Computed values

Task: estimate the PBEsol result for Sc segregated to the Σ11 (113)[1-10] symmetric tilt GB in face-centred cubic Ir (with 1.17 solute atoms per square nanometre) (remark: the same calculation in r2SCAN missed its lab check).
Answer: min. E_seg, E(most stable segregation site) − E(most stable site in bulk Ir) -0.30 eV